First-principles data

Ti₅Ru₄Pd (space group P4/mmm), neutral vacant ruthenium site (VRu) (site 1 of 2), 40-atom cell / DFT-PBEsol / average DOS within approximately ±0.4 eV of the Fermi level: 0.702 states/eV per atom
ZrTaSe4 (space group P-3m1) / r2SCAN+SOC / average DOS within approximately ±0.4 eV of the Fermi level: 0.357 states/eV per atom
AuInBi (space group C2/m) / DFT-r2SCAN / average DOS within approximately ±0.4 eV of the Fermi level: 0.348 states/eV per atom / Hill-averaged shear modulus G_H: 10.90 GPa / Young's modulus (Voigt–Reuss–Hill average): 30.59 GPa / Voigt-Reuss-Hill Poisson ratio ν_VRH: 0.403 / polycrystalline longitudinal sound velocity: 2.486 km s⁻¹ / transverse elastic wave velocity in the polycrystal: 1.000 km s⁻¹
SrNiGe2 (space group R-3m), neutral Ge vacancy, 32-atom cell / r2SCAN+rVV10 / average DOS within approximately ±0.4 eV of the Fermi level: 0.361 states/eV per atom